According to r2SCAN+rVV10, In2Se3 in No. 9 (T = 300 K) has a phonon frequency below which 50% of the heat is carried of 27 1/cm and a phonon frequency below which 90% of the heat is carried of 66 1/cm.